r2SCAN gives barium fluoride (BaF2) (space group #225) (fluorite-type structure, in shear on (001) along [100], other stresses relaxed) a strain energy at 1.4% shear strain of 0.3 meV/atom, a strain energy at 3.5% shear strain of 2.0 meV/atom, a strain energy at 7% shear strain of 7.9 meV/atom, a strain energy at 10.5% shear strain of 17.9 meV/atom, a strain energy at 14% shear strain of 31.9 meV/atom and a strain energy at 17.5% shear strain of 50.0 meV/atom.